Simulation summary

rhombohedral CsLaSe2 [R-3m] was studied in vdW-DF-C09, where its computed E_g^dir equals 2.349 eV.
Within LDA, tetragonal Ti2Pd2NiCuZn2 [P-4m2] is found to have a near-Fermi-level density of states (DOS, window half-width ≈ 0.2 eV) of 0.792 states/eV per atom.
Ga3Al2AsSb4 [R3m] was studied in LDA, where its cell volume per atom equals 26.9 Å3/atom.
CdZn2In2O6 [R3m] (-3% biaxial strain in the (11-20) plane) was studied in SevenNet-0 (machine-learned potential), where its cell volume per atom equals 13.7 Å3/atom.
Within PBEsol, tetragonal In4Sn2SeS [I-4] is found to have an E_form of -0.18 eV per atom.
Within r²SCAN0, Li2CN2 [R-3m] is found to have a computed E_g^dir of 6.583 eV.
Within PET-OMAD-S (machine-learned potential), Pb4CdSTe4 [R-3m] (-1.6% biaxial strain in the (0001) plane) is found to have a strain energy per atom of 2.918 meV per atom and an average in-plane stress (tensile positive) of -0.953 GPa.
trigonal HfSnS2Te2 [P3m1] was studied in HSE06+D3(BJ), where its near-Fermi-level density of states (DOS, window half-width ≈ 0.2 eV) equals 0.117 states/eV per atom, its Hill-averaged shear modulus G_H equals 19.32 GPa, its modulus of elasticity (Hill average) equals 49.55 GPa, its elastic stiffness constant C11 equals 97.27 GPa, its elastic stiffness constant C12 equals 33.00 GPa and its elastic stiffness constant C13 equals 15.95 GPa.
GaPV2O8 [C2/m] was studied in r2SCAN, where its highest spin moment of any atom equals 0.748 μ_B.
Within HSE06, ZnNb2B6 [P6/mmm] is found to have an elastic stiffness constant C33 of 467.2 GPa, an elastic stiffness constant C44 of 174.3 GPa, a ν_VRH of 0.202, a longitudinal sound velocity v_l (polycrystalline) of 9.070 km/s, a v_t (polycrystal) of 5.543 km/s and a Debye temperature derived from elastic moduli of 874.4 K.
Within OFR2, tetragonal Cu4Si [I4/m] is found to have a near-Fermi-level density of states (DOS, window half-width ≈ 0.2 eV) of 0.256 states/eV per atom.
Within r2SCAN, cubic CaTiF6 [Fm-3m] (+1% uniaxial strain along [110]) (remark: without LO-TO splitting) is found to have an ω_max(Γ) of 653 cm⁻¹.